Formula	Space group	Method	D(EF) [per eV per atom]
Pt4PdY	#216	r²SCAN	0.57